First-principles data

[r2SCAN+rVV10] clean (111) surface of rhodium, surface Rh atom (bonded to 9 Rh, and to Cl and Zr of the adsorbate; 0.1 Å above the adsorbate-free surface's top heavy atom; one of 3 alike) beside intact adsorbed ZrCl4, adsorption density 1.01 nm⁻²: min. Rh-Rh bond distance = 2.66 angstrom, largest bond length d(Rh–Rh) = 2.76 angstrom, rhodium–chlorine bond distance to the adsorbate = 2.48 angstrom, rhodium–zirconium bond distance to the adsorbate = 3.22 angstrom